- Pt5PbP [P4/mmm], -1.2% biaxial strain in the (110) plane: HSE06 hybrid DFT average DOS within approximately ±0.2 eV of the Fermi level 0.265 states/eV per atom, ΔE vs. the undeformed cell 5.768 meV atom⁻¹, average in-plane stress (tensile positive) -4.873 GPa
- Hg<sub>3</sub>BeSTe<sub>3</sub> [Pmm2, no. 25]: DFT (PBEsol) average DOS within approximately ±0.2 eV of the Fermi level 0.025 states/eV per atom
- In<sub>2</sub>GeTe<sub>4</sub> [I-4m2, no. 119], lattice fixed to that of Bi<sub>2</sub>GeTe<sub>4</sub>: r2SCAN meta-GGA average DOS within approximately ±0.2 eV of the Fermi level 0.546 states/eV per atom
- Ga<sub>2</sub>Co<sub>2</sub>Ca [I4/mmm, no. 139]: HSE06 hybrid DFT average DOS within approximately ±0.2 eV of the Fermi level 0.081 states/eV per atom, arithmetic mean of the Voigt and Reuss shear moduli 48.50 GPa, Young's modulus (Voigt–Reuss–Hill average) 121.6 GPa, C<sub>11</sub> 213.0 GPa, C<sub>12</sub> 16.89 GPa, C<sub>13</sub> 46.71 GPa
- GaPdRhNi [F-43m, no. 216], biaxially strained by +2% in the (001) plane: DFT (PBEsol) average DOS within approximately ±0.2 eV of the Fermi level 1.119 states/eV per atom, Fermi velocity averaged over the Fermi surface 1.734 10⁵ m/s, electron spin polarization in an energy window around E<sub>F</sub> -62.76 %, largest local spin magnetic moment μ<sub>spin</sub> 0.557 μ_B, magneto-crystalline anisotropy energy per atom (positive values indicate an easy axis) -0.024 meV atom⁻¹, uniaxial magnetocrystalline anisotropy constant K<sub>u</sub> (positive for easy axis) -0.291 MJ/m³
- IrLaBa<sub>2</sub>O<sub>6</sub> [C2/m, no. 12]: r2SCAN meta-GGA average DOS within approximately ±0.2 eV of the Fermi level 0.355 states/eV per atom, electron spin polarization in an energy window around E<sub>F</sub> -100 %, largest local spin magnetic moment μ<sub>spin</sub> 1.201 μ_B
- MgCa<sub>3</sub>Ge<sub>6</sub> [Pm, no. 6]: rSCAN average DOS within approximately ±0.2 eV of the Fermi level 0.158 states/eV per atom
- V2CrMn3 [R-3m]: DFT-LDA average DOS within approximately ±0.2 eV of the Fermi level 1.793 states/eV per atom